Crystal, Symmetry, Theory, Remark, Average electron effective mass [mₑ]
Na2AlInH8, Amm2, r²SCAN+D3(BJ)-ATM, -, 0.66
SrMgAsBr, P4/nmm, optB88-vdW, -, 0.19
monoclinic Zn2Sb2O7, C2/c, DFT-LDA, -, 0.26
trigonal RbK2Nb3O9, P3m1, r²SCAN, -, 0.87
tetragonal SnHg2ZnS4, I-42m, r²SCAN, -, 0.44
FrTl2TaO4, I-42m, MS1, -, 0.46
trigonal HfZr2SSe5, P3m1, HSE06+D3(BJ), -, 0.50
tetragonal Bi3O4Br, P4/mmm, DFT-LDA, -, 0.24
orthorhombic BaSrCaAs2, Cmc2_1, r²SCAN, -, 0.41
monoclinic K2Cd2SSe2, C2/m, mBEEF, -, 0.27
Bi2P2Te4I3Br, Cm, DFT-LDA, doubtful, 0.23
rhombohedral CaPdSb2O6, R3, WC, -, 1.02
monoclinic KRbSrZn2Se4, Cm, GGA-PBEsol, -, 0.21
trigonal BaRhO6I, P312, r²SCAN+D3(BJ), doubtful, 1.24
Ba2PbS3, P-3m1, r²SCAN, -, 0.40
tetragonal KLi2F3, I4/mmm, DFT-LDA, -, 0.61
tetragonal AgAuAl2S4, I-4, rSCAN, -, 0.22
monoclinic Rb2Zn2OSeS, Cm, GAM, -, 0.25
monoclinic MgGeP2O8, C2/m, WC, -, 0.58
tetragonal CsMg2GaSe4, I-42m, GGA-PBEsol, -, 0.16
rhombohedral HgIn4P4Se, R3m, GAM, -, 0.05
triclinic Ag2AlAsS4, P1, HLE17, -, 0.77
ScCu3In2O6, P-3m1, GGA-PBEsol, -, 0.51
rhombohedral Ca3Zn3BiAs2H3, R3, r²SCAN+SOC, -, 0.30
CuCNTe, R3m, WC, -, 0.86
rhombohedral Mg2CdZnTe4, R3m, r²SCAN, -, 0.15
trigonal InBiCl6, P312, BEEF-vdW, -, 0.97
CaZnAsI, R-3m, PBEsol+D3(BJ), -, 0.15
monoclinic Si3CO8, C2, r²SCAN, -, 0.59
monoclinic SnGeS2, Pm, TASK, -, 0.31
orthorhombic CdHg2Zn2S5, Imm2, r²SCAN, -, 0.12
rhombohedral ZnHfS3, R-3c, vdW-DF3-opt2, -, 0.40